Calculated properties

Er₄UC₄ (C2/m); r2SCAN, from the optical spectrum; intraband plasma energy ħω_p: 1.39 eV
Mo3Al2GeSi3 (C2); r2SCAN+rVV10; E_f: -0.38 eV/atom